Calculated properties

According to CCSD(T)//PBE0-D3(BJ), the gas-phase reaction TiEt(OMe)3 → TiEt(OMe)2 + OMe (remark: not checked against measurements) has a DH_298 (bond dissociation enthalpy) of 441.4 kJ/mol.